First-principles data

Calculations on ZnBeS2 (P-4m2) with WC (remark: doubtful: it includes the strain energy of another functional's geometry) yield a mixing energy relative to ZnS and BeS in the F-43m structure of 29.47 meV per atom.